Hf$_3$Zr$_3$FeSn$_2$ in P$\bar{6}$2m was studied in DFT (LDA) (remark: doubtful: it includes the strain energy of another functional's geometry), where its ΔE$_{mix}$ vs. P$\bar{6}$2m Zr$_6$FeSn$_2$ and P$\bar{6}$2m Hf$_6$FeSn$_2$ equals 31.05 meV/atom.